Task: estimate the hybrid DFT (HSE06) result for VMo3Ga2C2(11-20) surface (space group P3m1) (slab thickness = 6.0 Å) (remark: doubtful: the average over energy may be far from the value at the Fermi level itself, and can even change the other way).
Answer: density of states within about 0.2 eV of the Fermi level 0.504 states/eV per atom

Task: estimate the hybrid DFT (HSE06) result for V5Sn (space group Cmmm).
Answer: density of states within about 0.2 eV of the Fermi level 0.543 states/eV per atom

Q: What does hybrid DFT (HSE06) give for Ca3Zn2Ge4(010) surface (space group C2/m) (slab thickness = 4.2 Å)?
A: The density of states within about 0.2 eV of the Fermi level is 0.279 states/eV per atom.

Q: What does MGGAC give for Ti2GaC MAX phase?
A: The density of states within about 0.2 eV of the Fermi level is 0.338 states/eV per atom.

Task: estimate the DFT (PBEsol) result for hexagonal Cr2N.
Answer: density of states within about 0.2 eV of the Fermi level 1.004 states/eV per atom

Q: What does hybrid DFT (HSE06) give for Sc5RuPd4(110) surface (space group P4/mmm) (slab thickness = 9.1 Å) (remark: doubtful)?
A: The density of states within about 0.2 eV of the Fermi level is 0.461 states/eV per atom.

Task: estimate the rev-vdW-DF2 result for NbW3Mo6(010) surface (space group P21/m) (slab thickness = 8.9 Å).
Answer: density of states within about 0.2 eV of the Fermi level 0.767 states/eV per atom

Task: estimate the DFT (r2SCAN) result for MoPAs(010) surface (space group Cmc21) (slab thickness = 22.9 Å).
Answer: density of states within about 0.2 eV of the Fermi level 0.235 states/eV per atom

Task: estimate the DFT (PBEsol) result for Ta3W2Ru(110) surface (space group P4/mmm) (slab thickness = 6.8 Å).
Answer: density of states within about 0.2 eV of the Fermi level 1.065 states/eV per atom

Q: What does r2SCAN+D3(BJ) give for TaTe2 (space group R3m)?
A: The density of states within about 0.2 eV of the Fermi level is 0.857 states/eV per atom and the mean Fermi velocity is 2.758 10⁵ m/s.

Q: What does DFT (PBEsol) give for the (110) surface of Fe2CoPtB2 (space group Fmm2) (5.5 Å film)?
A: The density of states within about 0.2 eV of the Fermi level is 0.787 states/eV per atom, the spin polarisation near the Fermi level is -42.84 % and the largest spin moment on one atom is 2.712 μB.

Q: What does AM05 give for LaInAl(11-20) surface (space group P-6m2) (slab thickness = 11.9 Å)?
A: The density of states within about 0.2 eV of the Fermi level is 0.689 states/eV per atom.

Task: estimate the DFT (PBEsol) result for the (110) surface of FeRhPd (space group P4/nmm) (3.8 Å film) (remark: doubtful).
Answer: density of states within about 0.2 eV of the Fermi level 1.514 states/eV per atom

Q: What does DFT (PBEsol) give for YC(010) surface (space group C2/m) (slab thickness = 7.0 Å)?
A: The density of states within about 0.2 eV of the Fermi level is 0.683 states/eV per atom.

Task: estimate the DFT (r2SCAN) result for BaSrPtSi(11-20) surface (space group R3m) (slab thickness = 8.5 Å).
Answer: density of states within about 0.2 eV of the Fermi level 0.923 states/eV per atom

Q: What does r2SCAN+SOC give for Sc5As4S(100) surface (space group I4/m) (slab thickness = 8.5 Å)?
A: The density of states within about 0.2 eV of the Fermi level is 0.297 states/eV per atom.

Task: estimate the DFT (PBEsol) result for Y4N3(11-20) surface (space group R-3m) (slab thickness = 3.5 Å).
Answer: density of states within about 0.2 eV of the Fermi level 0.632 states/eV per atom

Task: estimate the OFR2 result for YAu3 (space group Pmmn).
Answer: density of states within about 0.2 eV of the Fermi level 0.313 states/eV per atom

Q: What does DFT (LDA) give for the (11-20) surface of IrPd5 (space group P-6m2) (6.8 Å film)?
A: The density of states within about 0.2 eV of the Fermi level is 1.932 states/eV per atom.

Q: What does HISS give for a (001) film of ErTiGe (around 8 angstroms thick, outermost erbium swapped out for yttrium)?
A: The density of states within about 0.2 eV of the Fermi level is 0.481 states/eV per atom.

Task: estimate the DFT (LDA) result for the (100) surface of Ti2Ta2Zn (space group Fmmm) (6.9 Å film).
Answer: density of states within about 0.2 eV of the Fermi level 1.425 states/eV per atom

Task: estimate the DFT (r2SCAN) result for a (100) film of VTaC2 (around 13 angstroms thick, outermost vanadium swapped out for chromium) (remark: doubtful).
Answer: density of states within about 0.2 eV of the Fermi level 0.363 states/eV per atom, spin polarisation near the Fermi level 24.03 % and largest spin moment on one atom 1.967 μB

Q: What does DFT (PBEsol) give for the (11-20) surface of Ru3RhCo3 (space group R3m) (3.9 Å film)?
A: The density of states within about 0.2 eV of the Fermi level is 1.631 states/eV per atom, the spin polarisation near the Fermi level is -20.52 % and the largest spin moment on one atom is 1.763 μB.

Q: What does DFT (PBEsol) give for the (001) surface of Ti8Zn (space group I4/mmm) (5.9 Å film)?
A: The density of states within about 0.2 eV of the Fermi level is 1.485 states/eV per atom.